Simulation summary

| formula | case | theory | remark | result |
|---|---|---|---|---|
| GeSe in the amorphous state | reaction Ge-Se + HF → Ge-F + H-Se of one molecule with one Ge-Se bond, one bond chosen as representative, 2.4 Å long, coordination 4 Se at the attacked Ge and 2 Ge at the leaving Se, angle at that Se 98° | transition-state theory on r2SCAN+rVV10 | not checked against measurements; a learned potential made the glass; may be several orders of magnitude too high; the highest of 2 saddles; no tunnelling or back reaction | lg k at 25 °C (rate constant k in s⁻¹, reactant molecule already beside the bond) -8.7; log10 per-bond rate (s⁻¹, equilibrated with 1 bar of gas, 25 °C) -11.6 |
| diffusion of subsurface O toward the Sc-terminated ScSi(010) surface | axes c < a < b, the most weakly bound atom of an adsorbed layer of 5.2 O atoms/nm² (3 per cell), with the others left on the surface, from its most stable site up to 2.15 Å deep to that on the surface | BEEF-vdW + harmonic transition-state theory on rescaled rev-vdW-DF2 geometries and vibrations | not checked against measurements | log₁₀[k(200 °C)/s⁻¹] 7.0; log₁₀[k(300 °C)/s⁻¹] 8.1; log₁₀[k(400 °C)/s⁻¹] 8.9 |
| diffusion of subsurface S toward the stepped Ru(10-15) surface | S_sub → S_ads at 1.0 atoms nm⁻², minimum-energy sites, subsurface site taken within the first 2.15 Å | rev-vdW-DF2 + harmonic transition-state theory | not checked against measurements; a host atom moved far off its site; metastable, as a structure with a displaced host atom lies lower; the saddle leads to a state with a displaced host atom | log₁₀[k(200 °C)/s⁻¹] 5.2; log₁₀[k(300 °C)/s⁻¹] 6.5; log₁₀[k(400 °C)/s⁻¹] 7.5 |
| O penetration into C49-TiSi2 through its Si-terminated (021) surface | axes a < c < b, 1.2 O atoms/nm², from its most stable site on the surface to that up to 2.37 Å deep | r2SCAN+rVV10 + harmonic transition-state theory on rescaled rev-vdW-DF2 geometries and vibrations | not checked against measurements; the real surface would probably be partly covered by its own adatoms; the saddle leads to a state with a displaced host atom | log₁₀[k(200 °C)/s⁻¹] -15.6; log₁₀[k(300 °C)/s⁻¹] -10.7; log₁₀[k(400 °C)/s⁻¹] -7.2 |
| organosilicate glass (SiCOH) with one methyl group to three Si (modelled as Si30C10O55H30) | reaction Si-O + HBr → Si-Br + H-O of one molecule with one Si-O bond, at one 1.62 Å bond picked as typical, with the attacked Si bonded to 4 O, and the leaving O to 2 Si at an angle of 137° to the bond | transition-state theory on r2SCAN+rVV10 | not checked against measurements; the glass is a bond-switching model; may be several orders of magnitude too high; rough, as the saddle's unstable mode wasn't resolved; the attacked bond doesn't fully break; no tunnelling or back reaction | lg k at 25 °C (rate constant k in s⁻¹, reactant molecule already beside the bond) -12.9; log10 per-bond rate (s⁻¹, equilibrated with 1 bar of gas, 25 °C) -20.9 |
| inward diffusion of F at the Nb(110) surface | 1.6 F atoms/nm², from its most stable site on the surface to that up to 2.15 Å deep | BEEF-vdW + harmonic transition-state theory on rescaled rev-vdW-DF2 geometries and vibrations | not checked against measurements | log₁₀[k(200 °C)/s⁻¹] -30.5; log₁₀[k(300 °C)/s⁻¹] -23.1; log₁₀[k(400 °C)/s⁻¹] -17.8 |
| inward migration of N at the NbSi2(10-12) surface with Si termination | 9.8 N/nm² adlayer (10/cell), weakest-bound atom, subsurface ≤ 2.15 Å deep → 2.15–4.3 Å deep, most stable site of each range, rest on the surface | BEEF-vdW + harmonic transition-state theory on rescaled rev-vdW-DF2 geometries and vibrations | not checked against measurements; the layer reconstructs the surface, and other reconstructions may be lower | log₁₀[k(200 °C)/s⁻¹] -6.3; log₁₀[k(300 °C)/s⁻¹] -2.9; log₁₀[k(400 °C)/s⁻¹] -0.5 |
| inward diffusion of N at the Al-terminated NiAl(100) surface | 1.5 N atoms/nm², from its most stable site on the surface to that up to 2.15 Å deep | RPBE + harmonic transition-state theory on rescaled rev-vdW-DF2 geometries and vibrations | not checked against measurements | log₁₀[k(200 °C)/s⁻¹] -12.0; log₁₀[k(300 °C)/s⁻¹] -7.7; log₁₀[k(400 °C)/s⁻¹] -4.6 |
| outward diffusion of H at the Mo/Si-terminated tetragonal MoSi2(110) surface | H coverage 1.9 atoms/nm², from the most stable site at 2.15–4.3 Å depth to the most stable subsurface site up to 2.15 Å deep, tunneling neglected | RPBE + harmonic transition-state theory on rescaled rev-vdW-DF2 geometries and vibrations | not checked against measurements | log₁₀[k(200 °C)/s⁻¹] 8.1; log₁₀[k(300 °C)/s⁻¹] 9.0; log₁₀[k(400 °C)/s⁻¹] 9.6 |
| near-surface B out-diffusion in Rh(100) | B_sub → B_ads at 1.7 atoms nm⁻², minimum-energy sites, subsurface site taken within the first 2.15 Å | r2SCAN+rVV10 + harmonic transition-state theory on rescaled rev-vdW-DF2 geometries and vibrations | not checked against measurements | log₁₀[k(200 °C)/s⁻¹] 11.7; log₁₀[k(300 °C)/s⁻¹] 12.0; log₁₀[k(400 °C)/s⁻¹] 12.2 |
| outward diffusion of C at the Si-terminated ZrSi2(021) surface | axes c < a < b, 1.6 C atoms/nm², from its most stable site up to 2.58 Å deep to that on the surface | r2SCAN+rVV10 + harmonic transition-state theory on rescaled rev-vdW-DF2 geometries and vibrations | not checked against measurements; a host atom moved far off its site | log₁₀[k(200 °C)/s⁻¹] 1.1; log₁₀[k(300 °C)/s⁻¹] 3.2; log₁₀[k(400 °C)/s⁻¹] 4.6 |
| migration of atomic fluorine into the Mo(321) stepped surface | 10.8 F/nm² adlayer (6/cell), weakest-bound atom, subsurface ≤ 2.15 Å deep → 2.15–4.3 Å deep, most stable site of each range, rest on the surface | RPBE + harmonic transition-state theory on rescaled rev-vdW-DF2 geometries and vibrations | not checked against measurements | log₁₀[k(200 °C)/s⁻¹] 5.2; log₁₀[k(300 °C)/s⁻¹] 6.5; log₁₀[k(400 °C)/s⁻¹] 7.5 |